Computed values

## Na2CaGeO4 [I-42m]
DFT-r2SCAN results
net magnetic moment: 0.00 μB per atom